Formula	Space group	Case	Theory	Remark	Result
4H-SiC	P63mc	vacancy of Si next to a vacancy of Si, on the quasi-cubic site of Si and the quasi-cubic site of Si, net spin 2 μB at charge 0 and 3 μB at charge -1	HISS	the same atoms are lower as another defect; the spin is unsure; may be a broken-symmetry spin state; from an extrapolated curve; such barriers missed their lab check, and real ones can be far lower	classical capture barrier from the configuration-coordinate curves (hole capture at charge -1) 1.90 eV
monoclinic HfO2	P21/c	interstitial Ir, net spin 1 μB at charge 0 and 0 μB at charge -1, in a metastable form at charge -1	DD-r2SCAN	one charge is never the lowest (negative U); from an extrapolated curve; such barriers missed their lab check, and real ones can be far lower	classical capture barrier from the configuration-coordinate curves (electron capture at charge 0) 0.08 eV
β-Si3N4	P63/m	Ag on Si's site, net spin 1 μB at charge -2 and 0 μB at charge -3	HSE06 hybrid DFT	such barriers missed their lab check, and real ones can be far lower	classical capture barrier from the configuration-coordinate curves (electron capture at charge -2) 1.85 eV; Marcus capture barrier (electron capture at charge -2) 1.37 eV; Marcus capture barrier (hole capture at charge -3) 2.46 eV
GaN	-	Li<sub>Ga</sub>–H<sub>i</sub> complex, total magnetization (μB): 2 for q = +1, 1 for q = 0	HSE06 hybrid DFT	the carrier changes its orbital on the way; from an extrapolated curve; such barriers missed their lab check, and real ones can be far lower	classical capture barrier from the configuration-coordinate curves (hole capture at charge 0) 0.11 eV; Marcus capture barrier (hole capture at charge 0) 0.11 eV